DFT results

1. RbNaF2 (R-3m), neutral F vacancy, 28-atom cell: r²SCAN mean outward shift of the defect site's first shell of neighbours 0.100 Å, largest shift of a host atom 0.127 Å
2. PtPdGe₂ (0 1 0) (Pmc2₁), 18.4 Å thick film: GGA-PBEsol surface energy 1.89 J/m²
3. HfMoCN (P3m1), Ti atom occupying a Hf lattice site, site fraction 1/9: r²SCAN lattice constant a 2.981 Å, lattice constant c 5.741 Å, mean distance from the doped site to its 6 nearest neighbours 2.280 Å, change in volume per atom -0.992 %
4. LaFe2P2 (I4/mmm), (101) surface, 10.7 Å film: GGA-PBEsol (remark: doubtful) work function 4.63 eV
5. CsHg₂ (Fd3̄m), Ba atom occupying a Cs lattice site, site fraction 1/8: r²SCAN (remark: doubtful) density of states within about 0.4 eV of the Fermi level 0.716 states/eV per atom
6. TiMoSi₄ (1 1 0) (F222), 8.1 Å thick film: GGA-PBEsol work function 4.31 eV
7. ScGaS3 (P3m1), sheet, 1 layer: GGA-PBE (remark: doubtful) electron affinity 5.92 eV
8. Co₂ZrSi₂ (I4/mmm), Nb atom occupying a Zr lattice site, site fraction 1/5: PET-OMat-S (machine-learned potential) substitution energy 1.24 eV